Computed values

compound, symmetry, system, functional, remark, result
dissociation of adsorbed TiCl4 into adsorbed TiCl3 and Cl on the N/Ti-terminated TiN(100) surface, -, -, harmonic transition-state theory on r2SCAN+rVV10//rev-vdW-DF2, the same calculation in rev-vdW-DF2 missed its lab check on barriers, "200 °C forward rate constant, log10(k/s⁻¹) -0.5; 300 °C forward rate constant, log10(k/s⁻¹) 1.9; 400 °C forward rate constant, log10(k/s⁻¹) 3.6; log10 of the reverse reaction rate per site in s⁻¹ at unit coverages and 300 °C 8.2; log₁₀ of the surface reaction probability per collision from the gas phase at 300 °C 0.0"
4-atom Cu cluster on bare hexagonal La2O3(0001), -, "best structure from the search, no reaction with the substrate", r2SCAN+rVV10, this method missed its lab check, "per-atom dissociation energy of the supported cluster into isolated adatoms 1.20 eV; adatom detachment energy (one atom, final state an isolated adatom) 1.82 eV; E_f/atom, referenced to the bulk metal 1.54 eV; cohesive energy per atom of the adsorbed cluster, including its bonding to the surface, vs. free atoms (positive = bound) 2.60 eV; energy to split into supported clusters of 2 and 2 atoms 1.43 eV"
tetragonal TiAl (titanium monoaluminide), "P4/mmm, tetragonal", "fluorine interstitial (F_i), lowest-energy site, F coordinated by 1 Al and 4 Ti, relative to gas-phase F2", RPBE on rescaled r2SCAN geometries, "not checked against measurements; run without spin, though r2SCAN would give the crystal moments", solution energy E_sol excluding zero-point energy -1.44 eV; energy of dissolution (r2SCAN ZPVE included) -1.41 eV
gaseous BI, -, name: boron monoiodide, binary-encounter-Bethe (BEB) theory on Hartree-Fock orbitals with an ωB97M-V threshold, not checked against measurements, "kiz (Maxwellian, Te = 2 eV) 3.7e-16 m³/s; kiz (Maxwellian, Te = 3 eV) 2.7e-15 m³/s; kiz (Maxwellian, Te = 5 eV) 1.5e-14 m³/s; kiz (Maxwellian, Te = 10 eV) 6.6e-14 m³/s"